{"formula": "methyl-terminated amorphous SiO2 with residual OH (2.8 Si-CH3 and 1.4 OH per nm²), a model of SiOCH", "case": "reaction O-H* + Al(iBu)3 → O-Al(iBu)2* + isobutane (Al(iBu)3 = triisobutylaluminium), surface cell area 1.45 nm², p = 10 Pa", "xc": "transition-state theory on HSE06-D3(BJ)//r2SCAN+rVV10", "remark": "r2SCAN+rVV10 missed its lab check on sticking probabilities; crowded by its periodic images; one patch of a glass that a learned potential made; the slab may have a lower form", "Arrhenius activation energy at 250 °C, relative to the adsorbed state [eV]": 0.20, "log10 of the forward rate constant from the adsorbed state (s⁻¹) at 250 °C": 11.2}